Calculated properties

When a surface Rh atom (bonded to 9 Rh, and to Cl and W of the adsorbate; 0.2 Å above the adsorbate-free surface's top heavy atom; one of 2 alike) beside intact adsorbed WCl5 on clean Rh(111) (adsorbed at a surface density of 1.01 × 10¹⁴ per cm²) is calculated with RPBE ΔSCF on r²SCAN+rVV10 geometries (remark: its lab check passed, but had no case like this; includes a rearrangement of the slab; may be in another magnetic state; at best metastable, as a reacted form is lower), the E_B(Rh 3d5/2) (E_F = 0, calibrated to one experimental line) is 307.00 eV and the Rh 3d5/2 CLS relative to the substrate component is -0.21 eV.